We ran r2SCAN-D4//ωB97X-D3(BJ) on the gas-phase ion-pair formation e⁻ + TeHMe → TeH⁻ + CH3⁺ + e⁻ (remark: not checked against measurements) and found that its thermochemical threshold energy at 0 K is 10.19 eV.
When v_Ni-mediated Ag_Ni diffusion in MnP-type NiSi [Pnma, no. 62] (path: the lowest for long-range travel) is calculated with RPBE (remark: a rival form or path lies close; not checked against measurements), the migration volume (positive if pressure raises the barrier) is 5.4 Å³, the slope of the migration barrier with tensile biaxial strain in the (001) plane is -17 meV/% and the slope of the migration barrier with tensile strain under uniaxial stress along [100] is 14 meV/%.
We ran HSE on Mn_Zr defect in a free-standing 1T-ZrSe2 monolayer (remark: such sites, shapes and spins missed their lab check) and found that its net spin moment (charge -2) is 5 μB, its distance from the Mn atom to its nearest neighbour, Se (charge -2) is 2.75 Å and its Bader charge of the Mn atom (charge -2) is 1.19 e.
We ran DD-PBE0 on HSE06 geometries on the N–N complex (N_i–N_i) in GaN (charge +1, spin 1/2, about C1 symmetry, nucleus: Ga with 4 N at 1.93 to 1.95 Å, 2.85 Å from the atom with the most spin) (remark: the isotropic part lacks core polarization) and found that its isotropic ⁶⁹Ga hyperfine coupling a is 88.7 MHz and its axial ⁶⁹Ga hyperfine coupling b (A∥ = a + 2b) is 6.78 MHz.
When the arsenic–palladium neutral-atom pair in isolation (lowest electronic state found, relative to the separate atoms) is calculated with scalar-relativistic r2SCAN (remark: not checked against measurements), the interaction energy (0.3 Å apart) is 9387.2 eV, the interaction energy (0.35 Å apart) is 6269.9 eV, the interaction energy (0.4 Å apart) is 4394.8 eV, the interaction energy (0.45 Å apart) is 3162.9 eV, the interaction energy (0.5 Å apart) is 2249.2 eV and the interaction energy (0.6 Å apart) is 1205.7 eV.
When the Mo impurity on the (111) surface of cubic Cu [Fm-3m, no. 225] (unreconstructed, with the A step (close-packed, with a square microfacet), on the vicinal (557) surface with terraces 12.4 Å wide, one Mo per 7.6 Å of step) is calculated with GGA-PBEsol (remark: not checked against measurements), the binding energy to the step (from its best terrace site to its best step site, positive if it gathers at steps) is 0.22 eV, the change in the step energy per length (on moving the Mo from the terrace to the step) is -29 meV/Å, the log10 of the ratio of its best step site's occupancy to its best terrace site's (dilute Boltzmann estimate at 25 °C) is 3.7, the log10 of the ratio of its best step site's occupancy to its best terrace site's (dilute Boltzmann estimate at 200 °C) is 2.3 and the log10 of the ratio of its best step site's occupancy to its best terrace site's (dilute Boltzmann estimate at 400 °C) is 1.6.
When the reaction Mo(CH2CHCH2)Cp(CO)2* → Mo(CH2CHCH2)Cp(CO)* + CO* on Mo(110) precovered with 4.6 O per nm² (1.75 nm² cell) is calculated with harmonic transition-state theory on rev-vdW-DF2 (remark: this method missed its lab check on clean surfaces' barriers; may be too fast, as any rise to the separated fragments isn't counted), the log10 of the forward rate constant in s⁻¹ (200 °C) is 10.6, the log10 of the forward rate constant in s⁻¹ (300 °C) is 11.0, the log10 of the forward rate constant in s⁻¹ (400 °C) is 11.3 and the log10 of the reaction probability per collision from the gas (300 °C, if the layer doesn't block it) is 0.0.
When the aqueous cleavage of the Si-O bond of Si(OH)2F-OSi(OH)3 (a cluster model of SiO2) by water (helped by acetic acid) (3 further explicit waters, etchant at 1 mol/L, associative path) is calculated with ωB97M-V/C-PCM//B3LYP-D4 (remark: this method missed its lab check), the Gibbs energy barrier at 25 °C (largest rise from the reactants or any minimum reached first) is 59.8 kJ/mol and the log10 of the Eyring rate per bond in s⁻¹ (25 °C, 1 mol/L of etchant) is 2.3.
When the H–Cu complex (H_i–Cu_Zn) in ZnO (charge +1, spin 1/2, about Cs symmetry, nucleus: Cu with 3 O at 1.84 to 1.90 Å and 1 H at 1.99 Å, part of the defect and with the most spin) is calculated with HSE (remark: transition-metal guests' couplings missed their lab check; much of the isotropic part may be the PAW potential's error; the orbital term is left out, and may be large), the principal ⁶³Cu hyperfine value (smallest in size) is 14.1 MHz, the principal ⁶³Cu hyperfine value (middle in size) is 86.1 MHz, the principal ⁶³Cu hyperfine value (largest in size) is -744 MHz and the core-polarization part of the isotropic ⁶³Cu hyperfine coupling is -213 MHz.
We ran rev-vdW-DF2 on RuH(PF2) on Ru(0001) and found that its shortest bond from adsorbate Ru to surface Ru is 2.42 Å, its shortest bond from adsorbate P to surface Ru is 2.27 Å, its shortest bond from adsorbate H to surface Ru is 1.78 Å, its Ru-P bond length within the adsorbate is 2.30 Å, its longest F-P bond length within the adsorbate is 1.62 Å and its Ru-H bond length within the adsorbate is 1.83 Å.
We ran PBEsol ΔSCF on r2SCAN+rVV10 geometries on a surface Al atom (bonded to 3 O, and to N of the adsorbate; 0.4 Å above the adsorbate-free surface's top heavy atom) beside intact adsorbed SiH3(NiPr2) on bare (0001) surface of α-Al2O3 (coverage 0.73 per nm²) (remark: its lab check passed, but had no case like this; at best metastable, as a reacted form is lower) and found that its core-level Al 2p3/2 binding-energy shift (relative to the substrate's own line) is -0.34 eV.
When the reaction [C4H10O3P]* + Ru(dmbd)(CO)3 → [C4H10O3P]Ru(dmbd)(CO)2* + CO (Ru(dmbd)(CO)3 = tricarbonyl(2,3-dimethylbutadiene)ruthenium) at a full inhibitor layer of butylphosphonic acid (bound by BuPO3H2 + OH* → PC4H10O3* + H2O; 3.4 per nm²), less one molecule per cell, on amorphous SiO2 film surface with an areal OH density of 4.1/nm² (1.45 nm² cell) is calculated with r2SCAN+rVV10 (remark: not checked against measurements; one patch of a glass that a learned potential made; the reference layer relaxed to a lower form; the slab has a lower form), the reaction energy (from the separated reactants to the adsorbed products) is 0.75 eV and the reaction energy (from the separated reactants to the separated products) is 0.93 eV.
We ran LAK with a full core hole on r2SCAN geometries on the O atom (of those within 4 Å) whose 1s level changes most at an O vacancy (charge 0) in a-InGaZnO (In:Ga:Zn = 1:3:2) (remark: such values missed their lab check; a learned potential made the glass) and found that its shift of the onset of the O K-edge absorption (relative to the same atom without the defect, highest of 16 sites) is 0.36 eV, its scatter (1σ) of the shift of the onset of the O K-edge absorption (over 16 sites) is 0.35 eV, its shift of the onset of the O K-edge absorption (relative to the same atom without the defect, mean over the 4 sites where it's bonded to 2 Ga and 1 Zn) is 0.00 eV, its shift of the onset of the O K-edge absorption (relative to the same atom without the defect, mean over the 3 sites where it's bonded to 1 Ga and 3 Zn) is -0.07 eV, its shift of the onset of the O K-edge absorption (relative to the same atom without the defect, mean over the 3 sites where it's bonded to 1 In and 2 Ga) is -0.40 eV and its shift of the onset of the O K-edge absorption (relative to the same atom without the defect, mean over the 3 sites where it's bonded to 1 In, 2 Ga and 1 Zn) is -0.52 eV.
When gaseous Zr(NEtMe) (name: (ethylmethylamido)zirconium) is calculated with ωB97X-D3(BJ) (remark: a ground state's spin is unsure), the Zr-N distance is 1.975 Å.
We ran transition-state theory on r2SCAN+rVV10 (no better than guessing on published processes) on the initial uptake of MoCl5 after the inhibitor 3-hexyne (100 Pa; a full layer wherever it stays) on bare Mo(110) versus hydroxylated monoclinic ZrO2(-111), with 4.5 bridging OH per nm² (precursor at 10 Pa) (remark: this method missed its lab check on sticking probabilities; first steps on ideal surfaces, not a film's selectivity; the limits are for a further step that takes 1 s or no time; this approach missed its lab check on selectivity; uptake on Mo(110) is rough; uptake on ZrO2 is rough) and found that its lower limit of log10 of the uptake rate on Mo(110) over that on ZrO2 (400 °C) is -2.4, its lower limit of log10 of the uptake rate on Mo(110) over that on ZrO2 (550 °C) is -5.2, its upper limit of log10 of the uptake rate on Mo(110) over that on ZrO2 (400 °C) is 0.0 and its upper limit of log10 of the uptake rate on Mo(110) over that on ZrO2 (550 °C) is 0.0.
When cleavage of free FeOCl⁺ into FeO and Cl with the charge retained on the Cl fragment is calculated with ωB97M-V//ωB97X-D3(BJ) (remark: not checked against measurements; the double hybrid and the other functionals disagree), the dissociation energy at 0 K is 6.44 eV.